DFT results

Calculations on KSnS3 (space group P-1) (biaxial ε∥ = -4.5%, (001) plane) with PBEsol yield a cell volume per atom of 26 Å3/atom.
With HSE06, we obtain for VTaC2 (space group R-3m) an electronic density of states near the Fermi level (within about 0.2 eV) of 0.288 states/eV per atom and an average electron speed at the Fermi level of 6.458 10⁵ m/s.
Calculations on ZnTe (+2.4% strain along [001], no Poisson relaxation) with revTPSS yield a strain energy of 0.045 meV per atom and a uniaxial stress σ (positive in tension) of 1.629 GPa.
Calculations on YPb2BiO6 (space group C2/m) with r2SCAN+rVV10 yield a cell volume per atom of 15 Å3/atom.
With HSE06, we obtain for NbWRuC (space group P-6m2) an E_form of -0.2 eV/atom.
With r2SCAN, we obtain for wolframite-type ScNbO4 (space group P2/c) (uniaxial strain ε = +2% along [001]) a distance from oxygen to the furthest atom in its first coordination sphere of 2.184 Å and a mean ε_trans of -0.595 %.
With HSE06, we obtain for Hf3ZrCN3 (space group Pm-3m) (biaxial ε∥ = +1.6%, (110) plane) a cell volume per atom of 12 Å3/atom.
Calculations on ScTiIr (space group P-62m) with PET-OMAD-S (machine-learned potential) yield a bulk modulus B of 135 GPa.
With HSE06, we obtain for ordered Ti5Al0.5Ga0.5 (space group C2/m) a cell volume per atom of 17 Å3/atom.
Calculations on SrFePtP2 (space group I-4m2) with LDA (VWN) yield an electronic density of states near the Fermi level (within about 0.2 eV) of 0.675 states/eV per atom.
With PBEsol, we obtain for Mg6AgZn (space group I4/mmm) a cell volume per atom of 20 Å3/atom.
With r2SCAN, we obtain for InPS3Se (space group P1) a cell volume per atom of 26 Å3/atom.